DFT results

Re4S4Te3Se (space group R3m) was studied in r²SCAN, where its density equals 8.786 g/cm³, its mean distance to the nearest neighbour equals 2.473 Å, its lattice constant a equals 7.042 Å, its lattice constant c equals 17.62 Å, its mean distance from Te to its 3 nearest neighbours equals 2.804 Å and its mean distance from Se to its 3 nearest neighbours equals 2.690 Å.